Simulation summary

Calculations on an O atom (in C8H20N2OTa; bonded to H and Ta; accepting an H bond from O) of the adsorbed product of the step O-Ta(NtBu)(NEt2)2* + H2O → O-Ta(NtBu)(NEt2)(OH)* + HNEt2 (earlier: Ta(NtBu)(NEt2)3 binds at O-H and loses NEt2 as HNEt2) on hexagonal La2O3(0001) hydroxylated to 10.0 OH groups/nm² (areal coverage of 0.83 per square nanometer) with r2SCAN on r2SCAN+rVV10 geometries (remark: one of several forms of this termination; the surface is metastable, as it has a lower form; the product may have lower forms) yield a ground-state q_Bader(O) of -1.29 e. Calculations on the Sr_Zr-F_O associate in m-ZrO2 (charge -1, on the O site with 3 Zr at 2.05 to 2.16 Å, atom: O with 2 Zr at 1.95 to 2.05 Å and 1 Sr at 2.28 Å, 2.3 Å from the defect) with r²SCAN yield an O Bader charge q (ground state) of -1.29 e and a change in O Bader charge relative to the perfect crystal of 0.01 e.